Task: estimate the PBEsol result for HfZr2MoB8 [Pmmm].
Answer: density of electronic states g(E) within roughly 0.4 eV on either side of the Fermi level 0.246 states/eV per atom, Voigt–Reuss–Hill shear modulus 228.5 GPa, Hill Young's modulus E<sub>H</sub> 534.6 GPa and Poisson's ratio from the Hill-averaged bulk and shear moduli 0.170

Q: What does LAK give for a neutral missing Ga atom in GaPb<sub>3</sub> [P6<sub>3</sub>/mmc] (24-atom cell)?
A: The density of electronic states g(E) within roughly 0.4 eV on either side of the Fermi level is 0.523 states/eV per atom.

Q: What does PBEsol give for ReO<sub>3</sub> [R-3m]?
A: The density of electronic states g(E) within roughly 0.4 eV on either side of the Fermi level is 0.208 states/eV per atom.

Task: estimate the PBE result for Ga<sub>2</sub>NP [P3m1].
Answer: density of electronic states g(E) within roughly 0.4 eV on either side of the Fermi level 0.070 states/eV per atom

Q: What does PBE give for TiGaAl [I-4m2]?
A: The density of electronic states g(E) within roughly 0.4 eV on either side of the Fermi level is 0.444 states/eV per atom.

Task: estimate the WC result for CoAg3 [Pm-3m] (remark: doubtful).
Answer: density of electronic states g(E) within roughly 0.4 eV on either side of the Fermi level 1.206 states/eV per atom and spin polarization near E<sub>F</sub> -77.46 %

Task: estimate the PBE result for a neutral Ti-on-Si antisite (next to 4 Pd, 4 Si and 3 Ti) in TiPdSi<sub>2</sub> [Pmn2<sub>1</sub>] (32-atom cell).
Answer: density of electronic states g(E) within roughly 0.4 eV on either side of the Fermi level 0.496 states/eV per atom

Task: estimate the GFN1-xTB (tight binding) result for a Sc dopant on a Nb site in a sheet of NbWS<sub>4</sub> (1 in 6).
Answer: density of electronic states g(E) within roughly 0.4 eV on either side of the Fermi level 0.507 states/eV per atom